First-principles data

| formula | theory | remark | result | measured |
|---|---|---|---|---|
| SrIn$_2$O$_4$(101) (Pnma) covered by GaN(10$\bar{1}$0) (P6$_3$mc) | r2SCAN+rVV10 | - | work of separation 1.59 J/m^2; shortest interatomic distance across the interface 1.90 Å; interface dipole Δ 0.930 eV | - |
| Si(001) contacted by NiSi | r2SCAN with HSE06 band edges | - | φ$_{Bn}$ 0.573 eV; φ$_{Bp}$ 0.546 eV | NiSi on Si: Schottky barrier for electrons 0.68 eV (reacted at 550 C), Schottky barrier for holes 0.39 eV (p-type) |
| MgO(100) (Fm$\bar{3}$m) covered by Mo$_3$Al$_2$C(100) (P4$_1$32) | r2SCAN+rVV10 | this method failed a lab check: work of separation | work of separation 1.61 J/m^2 | - |
| P(010) (Cmce)/GaN(11$\bar{2}$0) (P6$_3$mc) heterojunction | r2SCAN+rVV10 with HSE06 band edges | - | valence band offset E$_v$(P) − E$_v$(GaN) 2.07 eV; conduction band offset E$_c$(P) − E$_c$(GaN) -0.737 eV | - |
| amorphous SiO$_2$/HfO$_2$ gate stack with 50% Al–50% Ge oxide dipole layer | DFT-r2SCAN | a learned potential made the glass | change in threshold voltage 0.237 V; extra thickness 2.35 Å; E$_{form}$ per cation w.r.t. crystalline oxide 0.337 eV | - |
| interface of Ga$_{0.4375}$In$_{0.5625}$P with Ge on a (110) GaAs substrate | HSE06+SOC | this method failed a lab check: barrier for electrons | conduction band offset E$_c$(Ge) − E$_c$(Ga0.4375In0.5625P) -0.180 eV | - |
| bilayer with SrFI on top of SnSe$_2$ | r2SCAN+rVV10 with HSE06 band edges | this method failed a lab check: barrier for holes | valence band offset E$_v$(SnSe$_2$) − E$_v$(SrFI) 0.709 eV | - |
| GaAs(100) (F$\bar{4}$3m) covered by Ba$_2$ZrO$_4$(001) (I4/mmm), fit 2 | r2SCAN+rVV10 | - | work of separation 1.05 J/m^2; shortest interatomic distance across the interface 1.92 Å; interface dipole Δ -3.46 eV | - |
| MgCl$_2$(0001) (P$\bar{3}$m1) covered by MgO$_2$H$_2$(0001) (P$\bar{3}$m1) | r2SCAN+rVV10 | - | work of separation 0.190 J/m^2; shortest interatomic distance across the interface 2.41 Å; interface dipole Δ 0.0332 eV | - |
| MgSiAs$_2$(110) (I$\bar{4}$2d) covered by NbSb$_2$(001) (C2/m) | r2SCAN+rVV10 | - | shortest interatomic distance across the interface 2.49 Å; interface dipole Δ -0.459 eV | - |
| interface of GaSb with Ga$_{0.875}$In$_{0.125}$Sb on a (001) AlAs$_{0.375}$Sb$_{0.625}$ substrate | HSE06+SOC | - | conduction band offset E$_c$(Ga0.875In0.125Sb) − E$_c$(GaSb) -0.110 eV; valence band offset E$_v$(GaSb) − E$_v$(Ga0.875In0.125Sb) -0.0485 eV; calculated E$_g$(GaSb) 0.690 eV; calculated E$_g$(Ga0.875In0.125Sb) 0.531 eV | - |
| P63/mmc CuS(0001) on R-3m GeSb2Te4(0001) | r2SCAN+rVV10 | - | shortest interatomic distance across the interface 2.67 Å | - |
| Ho on GaSb(110) | DFT-r2SCAN | - | interface energy E$_{int}$ -2.47 J/m^2 | - |
| ZnSb(010) (Pbca) covered by Au(100) (Fm$\bar{3}$m), fit 2 | r2SCAN+rVV10 | this method failed a lab check: work of separation | work of separation 1.58 J/m^2 | - |
| a-Si$_{0.7}$Sc$_{0.3}$O$_{1.13}$N$_{0.48}$/GaN interface | DFT-r2SCAN | a learned potential made the glass | insulator density 2.82 g/cm3; optical dielectric constant of the insulator 3.20 | - |
| interface of GaP$_{0.4375}$As$_{0.5625}$ with Al$_{0.1875}$Ga$_{0.8125}$As$_{0.625}$P$_{0.375}$ on a (001) GaAs substrate | HSE06+SOC | - | conduction band offset E$_c$(Al0.1875Ga0.8125As0.625P0.375) − E$_c$(GaP0.4375As0.5625) 0.0559 eV; valence band offset E$_v$(GaP0.4375As0.5625) − E$_v$(Al0.1875Ga0.8125As0.625P0.375) 0.0925 eV; calculated E$_g$(GaP0.4375As0.5625) 1.67 eV; calculated E$_g$(Al$_{0.1875}$Ga$_{0.8125}$As$_{0.625}$P$_{0.375}$) 1.82 eV | - |